DFT results

r²SCAN+rVV10 run on BuPO3H2 adsorbed on α-cristobalite SiO2(101) with 2.4 OSiMe3 and 2.4 OH per nm², adsorbed as the whole molecule, 0.61 per square nanometre (remark: distant slab atoms move, so it may depend on the cell's size; one of several forms of this termination) finished: E_def(surface) = 0.43 eV, deformation energy of the adsorbate = 0.18 eV, interaction energy of adsorbate and substrate frozen in their adsorbed geometries = -1.89 eV, nonlocal correlation contribution to the adsorption energy (dispersion) = -0.54 eV
r²SCAN+rVV10 run on BuNH2 adsorbed on W(110), with half a layer of O in threefold hollows (2×1), adsorbed as the whole molecule, 0.88 per square nanometre finished: E_def(surface) = 0.29 eV, deformation energy of the adsorbate = 0.06 eV, interaction energy of adsorbate and substrate frozen in their adsorbed geometries = -1.94 eV, nonlocal correlation contribution to the adsorption energy (dispersion) = -0.52 eV
r²SCAN+rVV10 run on C2H4 on 2×1-reconstructed Si0.5Ge0.5(100) with both atoms of each dimer capped by one Cl, adsorbed as the whole molecule, 0.82 per square nanometre (remark: one random arrangement of the alloy; at best metastable, as a reacted form is lower in r2SCAN+rVV10) finished: E_def(surface) = 0.00 eV, deformation energy of the adsorbate = 0.00 eV, interaction energy of adsorbate and substrate frozen in their adsorbed geometries = -0.17 eV, nonlocal correlation contribution to the adsorption energy (dispersion) = -0.11 eV, ΔZPE of adsorption = 0.02 eV, top harmonic vibrational wavenumber of the adsorbate = 3221 cm^-1
r²SCAN+rVV10 run on atomic F adsorbed on amorphous Al2O3 with 7.2 OH per nm², coverage 0.90 per nm² (remark: one small patch, and a learned potential made the glass; the surface is metastable, as it has a lower form; a bond of the surface opens) finished: E_def(surface) = 3.51 eV, interaction energy of adsorbate and substrate frozen in their adsorbed geometries = -6.10 eV, nonlocal correlation contribution to the adsorption energy (dispersion) = -0.07 eV, ΔZPE of adsorption = 0.06 eV, top harmonic vibrational wavenumber of the adsorbate = 787 cm^-1
r²SCAN+rVV10 run on Mo(NMe2)4 adsorbed on Mo(110), with half a layer of O in threefold hollows (2×1), adsorbed as the whole molecule, 0.89 per square nanometre finished: E_def(surface) = 0.74 eV, deformation energy of the adsorbate = 2.45 eV, interaction energy of adsorbate and substrate frozen in their adsorbed geometries = -5.95 eV, nonlocal correlation contribution to the adsorption energy (dispersion) = -1.37 eV
r²SCAN+rVV10 run on MeCHO adsorbed on Si(100)-(2×1), with one Cl on each dimer atom, coverage 0.85 per nm², intact (remark: at best metastable, as a reacted form is lower in r2SCAN+rVV10) finished: E_def(surface) = 0.00 eV, deformation energy of the adsorbate = 0.00 eV, interaction energy of adsorbate and substrate frozen in their adsorbed geometries = -0.22 eV, nonlocal correlation contribution to the adsorption energy (dispersion) = -0.12 eV
r²SCAN+rVV10 run on F2 adsorbed on fluorinated monoclinic HfO2(001) with 7.6 bridging F per nm², adsorbed as the whole molecule, 0.95 per square nanometre (remark: one of several forms of this termination; the surface is metastable, as it has a lower form; at best metastable, as a reacted form is lower in r2SCAN+rVV10) finished: E_def(surface) = 0.02 eV, deformation energy of the adsorbate = 0.00 eV, interaction energy of adsorbate and substrate frozen in their adsorbed geometries = -0.34 eV, nonlocal correlation contribution to the adsorption energy (dispersion) = -0.14 eV, ΔZPE of adsorption = 0.03 eV, top harmonic vibrational wavenumber of the adsorbate = 996 cm^-1
r²SCAN+rVV10 run on Co(CO)3(NO) adsorbed on bare Cu(111), coverage 1.14 per nm², intact finished: E_def(surface) = 0.16 eV, deformation energy of the adsorbate = 2.42 eV, interaction energy of adsorbate and substrate frozen in their adsorbed geometries = -3.69 eV, nonlocal correlation contribution to the adsorption energy (dispersion) = -0.65 eV
r²SCAN+rVV10 run on NH2 on bare hex-La2O3(0001), adsorbed as the whole molecule, 0.83 per square nanometre finished: E_def(surface) = 0.07 eV, deformation energy of the adsorbate = 0.01 eV, interaction energy of adsorbate and substrate frozen in their adsorbed geometries = -0.75 eV, nonlocal correlation contribution to the adsorption energy (dispersion) = -0.10 eV, ΔZPE of adsorption = 0.10 eV, top harmonic vibrational wavenumber of the adsorbate = 3518 cm^-1
r²SCAN+rVV10 run on SF4 on unpassivated, bare Rh(111), adsorbed as the whole molecule, 1.01 per square nanometre finished: E_def(surface) = 0.12 eV, deformation energy of the adsorbate = 0.66 eV, interaction energy of adsorbate and substrate frozen in their adsorbed geometries = -2.26 eV, nonlocal correlation contribution to the adsorption energy (dispersion) = -0.41 eV, ΔZPE of adsorption = -0.01 eV, top harmonic vibrational wavenumber of the adsorbate = 699 cm^-1
r²SCAN+rVV10 run on clean monoclinic ZrO2(-111) substrate after WCl6 adsorption, adsorbed as the whole molecule, 0.75 per square nanometre (remark: at best metastable, as a reacted form is lower in r2SCAN+rVV10; a bond of the surface opens) finished: E_def(surface) = 2.51 eV, deformation energy of the adsorbate = 3.53 eV, interaction energy of adsorbate and substrate frozen in their adsorbed geometries = -7.80 eV, nonlocal correlation contribution to the adsorption energy (dispersion) = -0.70 eV
r²SCAN+rVV10 run on TiCp(NMe2)3 adsorbed on bare C54-TiSi2(001), adsorbed as the whole molecule, 0.64 per square nanometre (remark: the thin slab distorts; the surface is metastable, as it has a lower form) finished: E_def(surface) = 0.05 eV, deformation energy of the adsorbate = 0.19 eV, interaction energy of adsorbate and substrate frozen in their adsorbed geometries = -1.68 eV, nonlocal correlation contribution to the adsorption energy (dispersion) = -0.80 eV
r²SCAN+rVV10 run on PH3 adsorbed on TiN(111) with O occupying all sites of the next N layer, adsorbed as the whole molecule, 1.08 per square nanometre (remark: an idealized termination) finished: E_def(surface) = 0.00 eV, deformation energy of the adsorbate = 0.00 eV, interaction energy of adsorbate and substrate frozen in their adsorbed geometries = -0.19 eV, nonlocal correlation contribution to the adsorption energy (dispersion) = -0.14 eV, ΔZPE of adsorption = 0.03 eV, top harmonic vibrational wavenumber of the adsorbate = 2402 cm^-1
r²SCAN+rVV10 run on H2O adsorbed on Ge(111), with one H on each top Ge atom, coverage 0.80 per nm², intact finished: E_def(surface) = 0.02 eV, deformation energy of the adsorbate = 0.00 eV, interaction energy of adsorbate and substrate frozen in their adsorbed geometries = -0.15 eV, nonlocal correlation contribution to the adsorption energy (dispersion) = -0.08 eV, ΔZPE of adsorption = 0.03 eV, top harmonic vibrational wavenumber of the adsorbate = 3884 cm^-1
r²SCAN+rVV10 run on H2S adsorbed on tetragonal SrTiO3(001) with a hydroxylated SrO termination carrying 3.3 OH shared between two Sr atoms and 3.3 lattice OH per square nanometre, adsorbed as the whole molecule, 0.83 per square nanometre (remark: the real surface's reconstruction is left out; the surface is metastable, as it has a lower form; at best metastable, as a reacted form is lower in r2SCAN+rVV10) finished: E_def(surface) = 0.16 eV, deformation energy of the adsorbate = 0.10 eV, interaction energy of adsorbate and substrate frozen in their adsorbed geometries = -0.95 eV, nonlocal correlation contribution to the adsorption energy (dispersion) = -0.16 eV, ΔZPE of adsorption = 0.06 eV, top harmonic vibrational wavenumber of the adsorbate = 2640 cm^-1
r²SCAN+rVV10 run on SiMe3Cl adsorbed on bare rutile TiO2(110), adsorbed as the whole molecule, 0.87 per square nanometre (remark: at best metastable, as a reacted form is lower in r2SCAN+rVV10) finished: E_def(surface) = 0.10 eV, deformation energy of the adsorbate = 0.05 eV, interaction energy of adsorbate and substrate frozen in their adsorbed geometries = -1.08 eV, nonlocal correlation contribution to the adsorption energy (dispersion) = -0.43 eV
r²SCAN+rVV10 run on Ru(EtCp)2 adsorbed on a free sheet of graphene, adsorbed as the whole molecule, 0.77 per square nanometre finished: E_def(surface) = 0.01 eV, deformation energy of the adsorbate = 0.02 eV, interaction energy of adsorbate and substrate frozen in their adsorbed geometries = -0.67 eV, nonlocal correlation contribution to the adsorption energy (dispersion) = -0.50 eV
r²SCAN+rVV10 run on H2S on unpassivated, bare Ti(0001), adsorbed as the whole molecule, 0.84 per square nanometre (remark: the slab's magnetism is unchecked; the slab's magnetism is probably much exaggerated; at best metastable, as a reacted form is lower in r2SCAN+rVV10) finished: E_def(surface) = 0.04 eV, deformation energy of the adsorbate = 0.03 eV, interaction energy of adsorbate and substrate frozen in their adsorbed geometries = -1.08 eV, nonlocal correlation contribution to the adsorption energy (dispersion) = -0.19 eV, ΔZPE of adsorption = 0.07 eV, top harmonic vibrational wavenumber of the adsorbate = 2383 cm^-1
r²SCAN+rVV10 run on Si(nPr)Cl3 adsorbed on bare monoclinic WO3(001), adsorbed as the whole molecule, 0.92 per square nanometre (remark: at best metastable, as a reacted form is lower in r2SCAN+rVV10) finished: E_def(surface) = 0.08 eV, deformation energy of the adsorbate = 0.07 eV, interaction energy of adsorbate and substrate frozen in their adsorbed geometries = -0.99 eV, nonlocal correlation contribution to the adsorption energy (dispersion) = -0.57 eV
r²SCAN+rVV10 run on SiMe3(NHSiMe3) adsorbed on β-Si3N4(0001) with 6.0 OH and 6.0 NH per nm², adsorbed as the whole molecule, 0.67 per square nanometre (remark: the surface is metastable, as it has a lower form) finished: E_def(surface) = 0.18 eV, deformation energy of the adsorbate = 0.09 eV, interaction energy of adsorbate and substrate frozen in their adsorbed geometries = -1.13 eV, nonlocal correlation contribution to the adsorption energy (dispersion) = -0.50 eV
r²SCAN+rVV10 run on SiH2(NHtBu)2 adsorbed on fluorinated wurtzite ZnO(10-10), with 11.9 F per nm², adsorbed as the whole molecule, 0.50 per square nanometre (remark: the surface is metastable, as it has a lower form; a bond of the surface opens) finished: E_def(surface) = 1.23 eV, deformation energy of the adsorbate = 0.49 eV, interaction energy of adsorbate and substrate frozen in their adsorbed geometries = -3.50 eV, nonlocal correlation contribution to the adsorption energy (dispersion) = -0.71 eV
r²SCAN+rVV10 run on O adatom on a bare GaN(10-10) slab, coverage of 1.01 nm⁻² finished: E_def(surface) = 0.47 eV, interaction energy of adsorbate and substrate frozen in their adsorbed geometries = -3.75 eV, nonlocal correlation contribution to the adsorption energy (dispersion) = -0.08 eV, ΔZPE of adsorption = 0.08 eV, top harmonic vibrational wavenumber of the adsorbate = 870 cm^-1
r²SCAN+rVV10 run on Si(nPr)Cl3 adsorbed on bare θ-TaN(0001), ending in Ta, coverage 1.12 per nm², intact (remark: the surface is metastable, as it has a lower form; at best metastable, as a reacted form is lower in r2SCAN+rVV10) finished: E_def(surface) = 0.09 eV, deformation energy of the adsorbate = 0.08 eV, interaction energy of adsorbate and substrate frozen in their adsorbed geometries = -1.13 eV, nonlocal correlation contribution to the adsorption energy (dispersion) = -0.65 eV
r²SCAN+rVV10 run on O3 on a free-standing WS2 monolayer, adsorbed as the whole molecule, 0.72 per square nanometre finished: E_def(surface) = 0.00 eV, deformation energy of the adsorbate = 0.01 eV, interaction energy of adsorbate and substrate frozen in their adsorbed geometries = -0.29 eV, nonlocal correlation contribution to the adsorption energy (dispersion) = -0.14 eV, ΔZPE of adsorption = 0.02 eV, top harmonic vibrational wavenumber of the adsorbate = 1164 cm^-1